DFT results

Formula  Space group  Method  Remark  E<sub>mix</sub> (ref. CrWF<sub>6</sub> and CrWCl<sub>6</sub>, both R-3) [meV/atom]
CrWCl4F2  P-1  DFT-HSE06  doubtful: it includes the strain energy of another functional's geometry  1.634